First-principles data

compound & symmetry & case & method & remark & result \\
\hline
Cl⁻ + InI⁺ ion-pair channel of gas-phase InClI under electron impact & - & - & PBE0-D3(BJ)//ωB97X-D3(BJ) & not checked against measurements & thermochemical threshold energy at 0 K 7.27 eV \\
bare Ru(0001) facet & - & reaction Ru(dmbd)(CO)3 → Ru(dmbd)(CO)2* + CO* (dissociative adsorption; dmbd = 2,3-dimethylbutadiene), cell cross-section 1.01 nm² parallel to the surface & r2SCAN+rVV10 & - & zero-point correction to the activation barrier (from the adsorbed state) -0.02 eV; zero-point correction to the transition-state energy (relative to the separated reactants) -0.05 eV; zero-point correction to the adsorption energy before reaction -0.03 eV; zero-point correction to the reaction energy (from the separated reactants to the product) -0.05 eV \\
the gas-phase reaction Sc(acnac)3 → Sc(acnac)2 + acnac & - & acnac: 4-methylamino-3-penten-2-onato & a collision-limit estimate on PBE0-D3(BJ) & not checked against measurements; the functionals disagree widely & log10 of an upper bound on the high-pressure rate constant in s⁻¹ (200 °C) -23.9; log10 of an upper bound on the high-pressure rate constant in s⁻¹ (300 °C) -16.0; log10 of an upper bound on the high-pressure rate constant in s⁻¹ (400 °C) -10.4 \\
indium gallium oxide (amorphous, 1 In per 1 Ga) & - & Ga atom (bonded to 5 O; 2.04 Å from the defect) at an O vacancy (charge +2; the missing O was bonded to 3 In and 1 Ga; nearest metals Ga at 2.0 Å, In at 2.3 Å, In at 2.5 Å, In at 2.7 Å and In at 3.3 Å) & r²SCAN & not checked against measurements; a learned potential made the glass; without the cell's charged background, about 0.2 eV higher per unit of positive charge; with the core hole its sign may differ & initial-state Ga 1s binding-energy shift (relative to its element's mean in the defect-free film) -0.07 eV; initial-state Ga 1s binding-energy shift (relative to the same atom without the defect) 0.13 eV \\
amorphous Al₂O₃ with 7.2 OH/nm² & - & reaction WF6 → WF5* + F* at a full inhibitor layer of aniline (bound by aniline + OH* → C6H6N* + H2O; 4.5 per nm²), less one molecule per cell,, cell footprint 1.11 nm² & HSE06-D3(BJ)//r2SCAN+rVV10 & not checked against measurements; an unconfirmed saddle; its electronic state is in doubt; one patch of a glass that a learned potential made; the slab has a lower form & transition-state energy (relative to the separated reactants) 1.08 eV; activation barrier (from the adsorbed state) 1.82 eV; shift of the transition-state energy by the inhibitor (inhibited less uninhibited surface, each at its best site) 2.58 eV \\
GaN & P6₃mc & B_Ga at the (0001) extrinsic stacking fault, charge state 0 & r²SCAN & - & Bader charge of B (on the site nearest the fault plane) 2.19 e; distance from B to its nearest atom (on the site nearest the fault plane) 1.668 Å; Bader charge of B (far from the fault) 2.19 e; distance from B to its nearest atom (far from the fault) 1.668 Å; relaxation volume (far from the fault) -13.1 Å³ \\
S in the symmetric tilt Σ3(112)/[1-10] GB of fcc Cu & - & substitutional at the most compressed Cu site, one solute per 0.63 nm² & r²SCAN & this method missed its lab check & segregation energy from a substitutional site in bulk Cu (negative if bound) -0.29 eV \\
alpha-Si₃N₄ & - & Ir atom occupying a Si lattice site (Ir_Si), Wyckoff 6c, CN = 4 (N), d_avg = 1.74 Å & r²SCAN & - & Bader charge of the Ir atom (defect charge +2) 1.57 e; Bader charge of the Ir atom (defect charge +1) 1.49 e; Bader charge of the Ir atom (defect charge 0) 1.28 e; Bader charge of the Ir atom (defect charge -2) 0.63 e; Bader charge of the Ir atom (defect charge -3) 0.10 e; Bader charge of the Ir atom (defect charge -4) -0.33 e \\